Simulation summary

crystal & symmetry & method & remark & energy of mixing from Sr3SnO and Pb3SnO in the Pm-3m structure [meV/atom] \\
\hline
OPb2SnSr & P4/mmm & DFT-HSE06 & doubtful: the cell and its end members may not have kept one structure & -75.88 \\